Computed values

magnesium orthogermanate (space group I-42d) by SevenNet-0 (machine-learned potential) → enthalpy of formation -2.33 eV/atom
HfZr2Ga3Al6 (space group Fmmm) by LDA (remark: doubtful: it includes the strain energy of another functional's geometry) → enthalpy of formation -0.50 eV/atom
KCdSbI5Br (space group P1) by r2SCAN → enthalpy of formation -0.98 eV/atom
Pd2NiSi6 (space group P-3m1) by mBEEF → enthalpy of formation -0.18 eV/atom